Task: estimate the r²SCAN result for monoclinic Mg₃In₂GaAs₃Se₃ (Pm).
Answer: density 4.36 g/cm³, energy relative to competing phases 57 meV/atom and E_coh per atom 3.30 eV per atom

Task: estimate the r²SCAN result for rhombohedral YBiAl₂O₆ (R3).
Answer: total magnetic moment per atom 0.00 μB/atom

Q: What does HSE06 give for Si5C2N4 (P31m)?
A: The computed min. direct gap is 5.43 eV, the density is 3.12 g/cm³ and the energy relative to competing phases is 27 meV/atom.

Task: estimate the r²SCAN result for monoclinic ordered GeAs₁.₅P₀.₅(010) surface (Cm).
Answer: surface energy σ 0.64 J/m^2

Task: estimate the HSE06 result for cubic TlAlF₆ (Fm-3m) (remark: or more).
Answer: smallest HSE06 direct gap between the first and second conduction bands near the band edge 3 eV and smallest HSE06 direct gap between the first and second conduction bands near the band edge (up to 5 eV) 5.00 eV

Q: What does r²SCAN give for trigonal TiV₂C₃ (P-3m1)?
A: The density is 5.54 g/cm³, the E_coh per atom is 6.83 eV per atom and the DOS(E_F) is 0.473 per eV per atom.

Q: What does r²SCAN give for LiBe2BO4 (Pmn21) (temperature: 300)?
A: The lattice thermal conductivity along the c axis at 300 K (BTE, r2SCAN) is 76.26 W/(m·K).

Q: What does Boltzmann equation in PET-MAD, on a structure that the potential relaxed and DFT didn't give for rhombohedral ZnNiO₃ (R-3) (temperature: 300)?
A: The coherence fraction κ_C/κ_L at 300 K (MLIP, BTE) is 2.68 %, the 4ph share of the total scattering rate of heat-carrying phonons at 300 K (phonon BTE with an ML potential) is 8.6 %, the MFP below which phonons contribute 50% of κ_lat at 300 K (ML potential, BTE) is 41.8 nm, the phonon thermal conductivity along a at 300 K from the BTE with MLIP force constants is 11.82 W/(m·K), the lattice thermal conductivity along the b axis at 300 K from the Boltzmann transport equation with a machine-learning potential is 11.82 W/(m·K) and the lattice thermal conductivity κ_L in the c direction at 300 K from the phonon BTE with a machine learning interatomic potential is 8.10 W/(m·K).